With DFT-LDA, we obtain for MgCuO2 (P-6m2) a density of states within about 0.2 eV of the Fermi energy of 0.451 states/eV per atom and a Fermi velocity averaged over the Fermi surface of 2.944 10⁵ m/s.
Calculations on orthorhombic NbWO4 (Cmmm, #65) with r2SCAN meta-GGA yield a density of states within about 0.2 eV of the Fermi energy of 0.466 states/eV per atom.
With DFT-LDA, we obtain for orthorhombic Hf3ZrTiN5 (Imm2, #44) (applied [010]–[100] shear of +6.75%) a density of states within about 0.2 eV of the Fermi energy of 0.342 states/eV per atom.
With rSCAN, we obtain for rhombohedral TiTaC2 (R-3m, #166) (with the lattice vectors of VTaC2) a density of states within about 0.2 eV of the Fermi energy of 0.262 states/eV per atom and a Fermi velocity averaged over the Fermi surface of 7.391 10⁵ m/s.
With DFT (PBE), we obtain for YCu (Pm-3m) (at 4 GPa) a density of states within about 0.2 eV of the Fermi energy of 0.582 states/eV per atom, a Fermi velocity averaged over the Fermi surface of 5.855 10⁵ m/s, an intraband plasma frequency ωp (isotropic average) of 5.243 eV and a bulk resistivity × MFP, directional mean of 11.09 10⁻¹⁶ Ω m².
With r2SCAN meta-GGA, we obtain for tetragonal PdSe (P4_2/mmc, #131) a density of states within about 0.2 eV of the Fermi energy of 0.293 states/eV per atom, a Fermi velocity averaged over the Fermi surface of 2.343 10⁵ m/s, a G_Hill of 13.75 GPa, an aggregate Young's modulus Y (VRH) of 39.23 GPa, a single-crystal elastic constant C11 of 119.4 GPa and a single-crystal elastic constant C12 of 44.24 GPa.
Calculations on CsCl-type GdZn with DFT (PBE) yield a density of states within about 0.2 eV of the Fermi energy of 0.994 states/eV per atom, a Fermi velocity averaged over the Fermi surface of 3.271 10⁵ m/s, a spin polarisation of the electronic states near the Fermi level of 9.92 % and a largest local magnetic moment (spin contribution) of 6.943 μ_B.
With DFT (PBEsol), we obtain for rhombohedral CaZrPd4Bi2 (R-3m, #166) (+1.5% (0001) biaxial strain) a density of states within about 0.2 eV of the Fermi energy of 0.267 states/eV per atom, an elastic strain energy of 5.072 meV atom⁻¹ and an average in-plane stress (tensile positive) of 2.675 GPa.